First-principles data

According to DD-r2SCAN, a substitutional magnesium impurity at the copper site in copper oxide (Cu2O) (Pn-3m) (μ_tot(q = 0) = 1 μB, μ_tot(q = -1) = 0 μB, q = 0 in a metastable atomic configuration) has a mass-weighted displacement ΔQ between the charge states (0/-1) of 3.98 amu^½ Å and a largest displacement of an atom between the charge states (0/-1) of 0.30 Å. According to HSE06+D3(BJ), an O vacancy near the interface of amorphous HfO2 on monolayer MoS2 (3.1 Å into the amorphous HfO2 from interface 1, at a site bonded to 3 Hf) (remark: one site in one model; one charge is only metastable; a lower structure may be missing; this method missed its lab check) has a mass-weighted displacement ΔQ between the charge states (+2/+1) of 4.8 amu^½ Å.